formula, theory, remark, result
Zn₀.₆₂₅Cd₀.₃₇₅S₀.₅₆₂₅Se₀.₄₃₇₅/In₀.₁₂₅Al₀.₈₇₅As₀.₆₈₇₅P₀.₃₁₂₅ interface on a (110) GaAs substrate, HSE06+SOC, -, hole barrier from Zn₀.₆₂₅Cd₀.₃₇₅S₀.₅₆₂₅Se₀.₄₃₇₅ into In₀.₁₂₅Al₀.₈₇₅As₀.₆₈₇₅P₀.₃₁₂₅ -0.675 eV; calculated band gap Eg of Zn₀.₆₂₅Cd₀.₃₇₅S₀.₅₆₂₅Se₀.₄₃₇₅ 2.27 eV; calculated band gap Eg of In₀.₁₂₅Al₀.₈₇₅As₀.₆₈₇₅P₀.₃₁₂₅ 1.99 eV
β-Ga₁.₇₅In₀.₂₅O₃/β-Al₀.₂₅In₀.₅Ga₁.₂₅O₃ interface on a (010) β-Ga₂O₃ substrate, a dielectric-dependent hybrid+SOC, this method failed a lab check: barrier for holes, hole barrier from β-Ga1.75In0.25O3 into β-Al0.25In0.5Ga1.25O3 -0.170 eV
ZnO/Cd0.125Zn0.875O on In0.125Ga0.875N(0001), HSE06+SOC, this method failed a lab check: barrier for holes, hole barrier from ZnO into Cd₀.₁₂₅Zn₀.₈₇₅O -0.0615 eV
β-AlGa₀.₇₅In₀.₂₅O₃/β-AlGaO₃ interface on a (2̄01) β-Ga₂O₃ substrate, a dielectric-dependent hybrid+SOC, this method failed a lab check: barrier for holes, hole barrier from β-AlGa0.75In0.25O3 into β-AlGaO3 0.149 eV
β-Al₀.₂₅In₀.₅Ga₁.₂₅O₃/β-Al₀.₅In₀.₂₅Ga₁.₂₅O₃ interface on a (010) β-Ga₂O₃ substrate, a dielectric-dependent hybrid+SOC, this method failed a lab check: barrier for holes, hole barrier from β-Al₀.₂₅In₀.₅Ga₁.₂₅O₃ into β-Al₀.₅In₀.₂₅Ga₁.₂₅O₃ 0.0551 eV
GaAs0.625Sb0.375/Hg0.3125Cd0.1875Mg0.5S0.3125Se0.6875 on Hg0.1875Cd0.8125S(110), HSE06+SOC, -, hole barrier from GaAs₀.₆₂₅Sb₀.₃₇₅ into Hg₀.₃₁₂₅Cd₀.₁₈₇₅Mg₀.₅S₀.₃₁₂₅Se₀.₆₈₇₅ 1.43 eV; calculated band gap Eg of GaAs₀.₆₂₅Sb₀.₃₇₅ 0.630 eV; calculated band gap Eg of Hg₀.₃₁₂₅Cd₀.₁₈₇₅Mg₀.₅S₀.₃₁₂₅Se₀.₆₈₇₅ 1.84 eV
β-Ga₁.₇₅Al₀.₂₅O₃/β-Ga₁.₇₅In₀.₂₅O₃ interface on a (2̄01) β-Al₀.₅In₀.₂₅Ga₁.₂₅O₃ substrate, a dielectric-dependent hybrid+SOC, this method failed a lab check: barrier for holes, hole barrier from β-Ga1.75Al0.25O3 into β-Ga1.75In0.25O3 -0.123 eV
β-Ga₁.₂₅Al₀.₇₅O₃/β-Al₁.₂₅In₀.₂₅Ga₀.₅O₃ interface on a (010) β-Ga₂O₃ substrate, a dielectric-dependent hybrid+SOC, this method failed a lab check: barrier for holes, hole barrier from β-Ga1.25Al0.75O3 into β-Al1.25In0.25Ga0.5O3 0.148 eV